[DFT-LDA] CdHg2Zn2S5 (R3m), Al substituting for Cd, 1 in 4: substitutional energy = -0.8 eV
[r²SCAN] cubic CaO3Si perovskite (Pm-3m), Co substitutional on Ca, sublattice concentration 1/7 (remark: doubtful: the cell's symmetry or starting geometry may have kept it from a lower structure): substitutional energy = 6.7 eV
[DFT-LDA] Ga3InSeTe3 (P3m1), Bi substitutional on Se, sublattice concentration 1/4 (remark: doubtful: it includes the strain energy of another functional's geometry): substitutional energy = 1.8 eV
[mBEEF] Rb2AgFeF6 (rubidium silver iron fluoride) (Fm-3m), Hg substitutional on Ag, sublattice concentration 1/4 (remark: not the ground state; doubtful: it includes the strain energy of another functional's geometry): substitutional energy = 1.0 eV